DFT results

PBE0@PBE gives a nanosheet of PbSnO₂ [P4/nmm] (3-layer-thick film) a calculated bandgap energy of 2.24 eV.

PBE+D3(BJ) gives the (112̄0) surface of RbLuSe₂ [R3̄m] (film 8.3 angstroms in thickness) (remark: doubtful: the cell isn't fully relaxed) a calculated bandgap energy of 2.15 eV.

HSE06@PBE predicts that cubic antiperovskite Ca₃NBi has a calculated bandgap energy of 1.29 eV.

r2SCAN meta-GGA predicts that the (001) surface of V₂B₃ [Cmcm] (film 7.5 angstroms in thickness) has a calculated bandgap energy of 0.00 eV.

HSE06@PBE gives Cs₂SnCl₂I₄ [I4/mmm] a calculated bandgap energy of 1.17 eV.

HSE06 hybrid DFT gives a nanosheet of Hf₄S₄Te₃Se a calculated bandgap energy of 0.39 eV.

r2SCAN meta-GGA gives the (100) surface of HfThSi₂O₈ [I4̄m2] (film 10.3 angstroms in thickness) a calculated bandgap energy of 4.74 eV.

HSEsol gives the (112̄0) surface of CdS [P6₃/mmc] (film 15.3 angstroms in thickness) a calculated bandgap energy of 1.88 eV. Measurements on bulk CdS (wurtzite, P63mc) find a band gap of 2.45 eV.

PBE0@PBE predicts that the (110) surface of InP (film 4.2 angstroms in thickness) has a calculated bandgap energy of 3.18 eV. Experiment gives bulk InP (zincblende, F-43m) a band gap of 1.34 eV (298 K, direct).

r2SCAN meta-GGA gives CoNi₄Al₅ [P4/mmm] a calculated bandgap energy of 0.00 eV.

r2SCAN meta-GGA predicts that Al2PSb [R3m] has a calculated bandgap energy of 0.78 eV.

GW (G0W0@PBE) predicts that akimotoite (MgSiO₃) has a calculated bandgap energy of 9.15 eV. In the lab, MgSiO3 (enstatite, Pbca) shows a band gap of 8.8 eV (300 K, normal-incidence specular reflectance).